Calculations on a neutral Fe vacancy (site 1 of 2) in ZnFePO5 (P-1) (32-atom cell) with PBEsol+DMFT yield a largest lasting moment of a d shell in the paramagnet of 3.887 μB and a largest instantaneous moment of a d shell of 3.991 μB.
Calculations on BaIn2O4 (I41/amd) with r2SCAN yield a lattice constant a of 6.834 Å and a lattice constant c of 9.670 Å.
With HSE06, we obtain for a neutral sulfur-site vacancy (V_S) (next to 5 Sn and 1 Sr) in SrSnS2 (Pmn21) (supercell size: 32 atoms, reference: pure elements) a defect formation energy of 2.61 eV.
Calculations on neutral antisite copper on the aluminum sublattice (Cu_Al) in YCu3Al2 (Cmcm) (simulation box of 24 atoms) with r2SCAN yield a mean outward shift of the defect site's first shell of neighbours of -0.019 Å and a largest shift of a host atom of 0.082 Å.
Calculations on ZrVSe4 (P2/m) with HSE06+D3(BJ) yield a density of states within about 0.2 eV of the Fermi level of 0.291 states/eV per atom, a spin polarisation near the Fermi level of 48.15 % and a largest spin moment on one atom of 1.741 μB.
Calculations on the (11-20) surface plane of SrZnBiH (P3m1) (9.0-Å-thick slab) with HSE06 yield an electron affinity of 2.64 eV.
Calculations on Ga substituting for Mg in MgCuP (P63/mmc) (25% Ga) with SCAN+rVV10 yield a density of states within about 0.4 eV of the Fermi level of 0.169 states/eV per atom.
Calculations on a zirconium-for-copper substitution (Zr_Cu) in chalcopyrite CuInS2 (I-42d) (substitution level 1/8) with HSE06 (remark: doubtful: the moment doesn't fit the electron count, so bands are partly filled on this k-mesh) yield a calculated widest gap near the Fermi level of 0.866 eV, a calculated gap between filled and empty levels of 0.000 eV, a net spin moment of the cell of 2.25 μB and a largest spin moment on one atom of 1.051 μB. When undoped CuInS2 (chalcopyrite, I-42d) is measured, the band gap is 1.43 eV.
Calculations on the (10-10) surface of AuSn2Sb (R-3m) (3.6 Å film) with PBEsol yield a surface energy of 0.58 J/m².
Calculations on a neutral indium-site vacancy (V_In) (site 2 of 3) in In3PAs2 (P21) (supercell size: 24 atoms, reference: pure elements) with PET-OMat-S+D3(BJ) (machine-learned potential) yield a defect formation energy of 3.60 eV.
With LDA, we obtain for the (11-20) surface of RuCo2Ag (P3m1) (5.3 Å film) a net moment of 0.91 μB per atom.
Calculations on neutral interstitial hydrogen (H_i) in Cd3Zn2S2Te3 (Cm) (simulation box of 30 atoms) with mBEEF (remark: doubtful: the moment doesn't fit the electron count, so bands are partly filled on this k-mesh) yield a net spin moment of the cell of 0.779 μB and a largest spin moment on one atom of 0.180 μB.
With r2SCAN, we obtain for the (110) surface plane of Ta5W4Ru (P4/mmm) (9.0-Å-thick slab) a density of states within about 0.2 eV of the Fermi level of 0.766 states/eV per atom.
Calculations on neutral antisite sodium on the thallium sublattice (Na_Tl) in Na2LiTlCl6 (R3) (simulation box of 40 atoms) with r2SCAN yield a calculated widest gap near the Fermi level of 3.693 eV and a calculated gap between filled and empty levels of 0.895 eV.
Calculations on an indium-for-germanium substitution (In_Ge) in double perovskite MgLa2GeO6 (substitution level 1/4) with TASK yield a net spin moment of the cell of 1 μB and a largest spin moment on one atom of 0.068 μB.
With LDA, we obtain for a neutral sulfur-site vacancy (V_S) (site 3 of 4) in Mg2Zn3S4Se (Cm) (simulation box of 30 atoms) a calculated widest gap near the Fermi level of 1.975 eV and a calculated gap between filled and empty levels of 1.975 eV.